{"formula": "K2NiF4-type rubidium tetrachlorocadmate", "case": "conduction electrons", "xc": "r2SCAN with spin–orbit coupling", "Seebeck coefficient S at T = 300 K and doping concentration 1e+18 cm⁻³ [μV K⁻¹]": -415, "Seebeck coefficient S at T = 300 K and doping concentration 1e+19 cm⁻³ [μV K⁻¹]": -224, "Seebeck coefficient S at T = 300 K and doping concentration 1e+20 cm⁻³ [μV K⁻¹]": -79}